Relaxed structures from a DFT study of RuSi (Pm-3m); in shear on (112) along [11-1]

They can include metastable forms, forms that only their symmetry keeps from distorting, and reference structures, such as a clean host or a free molecule. Many lattices were held, and may come from another functional.

The crystal (RuSi), relaxed in r2SCAN with its shear strain held at 1.4% and its other strains free:
{"group": "C2/m", "cell": {"a": 4.152, "b": 4.106, "c": 2.901, "beta": 90.47}, "sites": [["Ru", "2a", 0, 0, 0], ["Si", "2d", 0, 0.5, 0.5]]}

The crystal (RuSi), relaxed in r2SCAN with its shear strain held at 3.5% and its other strains free:
{"group": "C2/m", "cell": {"a": 4.2, "b": 4.089, "c": 2.883, "beta": 91.19}, "sites": [["Ru", "2a", 0, 0, 0], ["Si", "2d", 0, 0.5, 0.5]]}

The crystal (RuSi), relaxed in r2SCAN with its shear strain held at 7% and its other strains free:
{"group": "C2/m", "cell": {"a": 4.277, "b": 4.068, "c": 2.858, "beta": 92.62}, "sites": [["Ru", "2a", 0, 0, 0], ["Si", "2d", 0, 0.5, 0.5]]}

The crystal (RuSi), relaxed in r2SCAN with its shear strain held at 10.5% and its other strains free:
{"group": "C2/m", "cell": {"a": 4.355, "b": 4.051, "c": 2.839, "beta": 94.26}, "sites": [["Ru", "2a", 0, 0, 0], ["Si", "2d", 0, 0.5, 0.5]]}

The crystal (RuSi), relaxed in r2SCAN with its shear strain held at 14% and its other strains free:
{"group": "C2/m", "cell": {"a": 4.435, "b": 4.034, "c": 2.829, "beta": 96.07}, "sites": [["Ru", "2a", 0, 0, 0], ["Si", "2d", 0, 0.5, 0.5]]}

The crystal (RuSi), relaxed in r2SCAN with its shear strain held at 17.5% and its other strains free:
{"group": "C2/m", "cell": {"a": 4.518, "b": 4.017, "c": 2.826, "beta": 98.02}, "sites": [["Ru", "2a", 0, 0, 0], ["Si", "2d", 0, 0.5, 0.5]]}

The crystal (RuSi), relaxed in r2SCAN with its shear strain held at 21% and its other strains free:
{"group": "C2/m", "cell": {"a": 4.604, "b": 3.998, "c": 2.83, "beta": 100.0}, "sites": [["Ru", "2a", 0, 0, 0], ["Si", "2d", 0, 0.5, 0.5]]}

The crystal (RuSi), relaxed in r2SCAN with its shear strain held at 28% and its other strains free:
{"group": "C2/m", "cell": {"a": 4.784, "b": 3.958, "c": 2.859, "beta": 104.09}, "sites": [["Ru", "2a", 0, 0, 0], ["Si", "2d", 0, 0.5, 0.5]]}

The crystal (RuSi), relaxed in r2SCAN with its shear strain held at 31.5% and its other strains free:
{"group": "C2/m", "cell": {"a": 4.875, "b": 3.936, "c": 2.88, "beta": 106.12}, "sites": [["Ru", "2a", 0, 0, 0], ["Si", "2d", 0, 0.5, 0.5]]}

The crystal (RuSi), relaxed in r2SCAN with its shear strain held at 24.5% and its other strains free:
{"group": "C2/m", "cell": {"a": 4.693, "b": 3.979, "c": 2.841, "beta": 102.03}, "sites": [["Ru", "2a", 0, 0, 0], ["Si", "2d", 0, 0.5, 0.5]]}

The crystal (RuSi), relaxed in PBEsol with its shear strain held at 1.4% and its other strains free:
{"group": "C2/m", "cell": {"a": 4.149, "b": 4.104, "c": 2.899, "beta": 90.46}, "sites": [["Ru", "2a", 0, 0, 0], ["Si", "2d", 0, 0.5, 0.5]]}

The crystal (RuSi), relaxed in PBEsol with its shear strain held at 3.5% and its other strains free:
{"group": "C2/m", "cell": {"a": 4.196, "b": 4.088, "c": 2.88, "beta": 91.18}, "sites": [["Ru", "2a", 0, 0, 0], ["Si", "2d", 0, 0.5, 0.5]]}

The crystal (RuSi), relaxed in PBEsol with its shear strain held at 7% and its other strains free:
{"group": "C2/m", "cell": {"a": 4.272, "b": 4.067, "c": 2.855, "beta": 92.63}, "sites": [["Ru", "2a", 0, 0, 0], ["Si", "2d", 0, 0.5, 0.5]]}

The crystal (RuSi), relaxed in PBEsol with its shear strain held at 10.5% and its other strains free:
{"group": "C2/m", "cell": {"a": 4.349, "b": 4.05, "c": 2.836, "beta": 94.29}, "sites": [["Ru", "2a", 0, 0, 0], ["Si", "2d", 0, 0.5, 0.5]]}

The crystal (RuSi), relaxed in PBEsol with its shear strain held at 14% and its other strains free:
{"group": "C2/m", "cell": {"a": 4.428, "b": 4.034, "c": 2.825, "beta": 96.12}, "sites": [["Ru", "2a", 0, 0, 0], ["Si", "2d", 0, 0.5, 0.5]]}

The crystal (RuSi), relaxed in PBEsol with its shear strain held at 17.5% and its other strains free:
{"group": "C2/m", "cell": {"a": 4.51, "b": 4.017, "c": 2.821, "beta": 98.07}, "sites": [["Ru", "2a", 0, 0, 0], ["Si", "2d", 0, 0.5, 0.5]]}

The crystal (RuSi), relaxed in PBEsol with its shear strain held at 21% and its other strains free:
{"group": "C2/m", "cell": {"a": 4.595, "b": 3.998, "c": 2.825, "beta": 100.05}, "sites": [["Ru", "2a", 0, 0, 0], ["Si", "2d", 0, 0.5, 0.5]]}

The crystal (RuSi), relaxed in PBEsol with its shear strain held at 28% and its other strains free:
{"group": "C2/m", "cell": {"a": 4.771, "b": 3.957, "c": 2.85, "beta": 104.12}, "sites": [["Ru", "2a", 0, 0, 0], ["Si", "2d", 0, 0.5, 0.5]]}

The crystal (RuSi), relaxed in PBEsol with its shear strain held at 31.5% and its other strains free:
{"group": "C2/m", "cell": {"a": 4.86, "b": 3.937, "c": 2.869, "beta": 106.13}, "sites": [["Ru", "2a", 0, 0, 0], ["Si", "2d", 0, 0.5, 0.5]]}

The crystal (RuSi), relaxed in PBEsol with its shear strain held at 24.5% and its other strains free:
{"group": "C2/m", "cell": {"a": 4.682, "b": 3.978, "c": 2.834, "beta": 102.07}, "sites": [["Ru", "2a", 0, 0, 0], ["Si", "2d", 0, 0.5, 0.5]]}

The crystal (RuSi), relaxed in RPBE with its shear strain held at 1.4% and its other strains free:
{"group": "C2/m", "cell": {"a": 4.202, "b": 4.155, "c": 2.936, "beta": 90.47}, "sites": [["Ru", "2a", 0, 0, 0], ["Si", "2d", 0, 0.5, 0.5]]}

The crystal (RuSi), relaxed in RPBE with its shear strain held at 3.5% and its other strains free:
{"group": "C2/m", "cell": {"a": 4.25, "b": 4.137, "c": 2.919, "beta": 91.23}, "sites": [["Ru", "2a", 0, 0, 0], ["Si", "2d", 0, 0.5, 0.5]]}

The crystal (RuSi), relaxed in RPBE with its shear strain held at 7% and its other strains free:
{"group": "C2/m", "cell": {"a": 4.329, "b": 4.113, "c": 2.895, "beta": 92.71}, "sites": [["Ru", "2a", 0, 0, 0], ["Si", "2d", 0, 0.5, 0.5]]}

The crystal (RuSi), relaxed in RPBE with its shear strain held at 10.5% and its other strains free:
{"group": "C2/m", "cell": {"a": 4.408, "b": 4.093, "c": 2.877, "beta": 94.41}, "sites": [["Ru", "2a", 0, 0, 0], ["Si", "2d", 0, 0.5, 0.5]]}

The crystal (RuSi), relaxed in RPBE with its shear strain held at 14% and its other strains free:
{"group": "C2/m", "cell": {"a": 4.489, "b": 4.076, "c": 2.868, "beta": 96.28}, "sites": [["Ru", "2a", 0, 0, 0], ["Si", "2d", 0, 0.5, 0.5]]}

The crystal (RuSi), relaxed in RPBE with its shear strain held at 17.5% and its other strains free:
{"group": "C2/m", "cell": {"a": 4.574, "b": 4.058, "c": 2.866, "beta": 98.25}, "sites": [["Ru", "2a", 0, 0, 0], ["Si", "2d", 0, 0.5, 0.5]]}

The crystal (RuSi), relaxed in RPBE with its shear strain held at 21% and its other strains free:
{"group": "C2/m", "cell": {"a": 4.661, "b": 4.038, "c": 2.871, "beta": 100.23}, "sites": [["Ru", "2a", 0, 0, 0], ["Si", "2d", 0, 0.5, 0.5]]}

The crystal (RuSi), relaxed in RPBE with its shear strain held at 28% and its other strains free:
{"group": "C2/m", "cell": {"a": 4.842, "b": 3.996, "c": 2.9, "beta": 104.29}, "sites": [["Ru", "2a", 0, 0, 0], ["Si", "2d", 0, 0.5, 0.5]]}

The crystal (RuSi), relaxed in RPBE with its shear strain held at 31.5% and its other strains free:
{"group": "C2/m", "cell": {"a": 4.932, "b": 3.976, "c": 2.919, "beta": 106.27}, "sites": [["Ru", "2a", 0, 0, 0], ["Si", "2d", 0, 0.5, 0.5]]}

The crystal (RuSi), relaxed in RPBE with its shear strain held at 24.5% and its other strains free:
{"group": "C2/m", "cell": {"a": 4.751, "b": 4.017, "c": 2.882, "beta": 102.25}, "sites": [["Ru", "2a", 0, 0, 0], ["Si", "2d", 0, 0.5, 0.5]]}
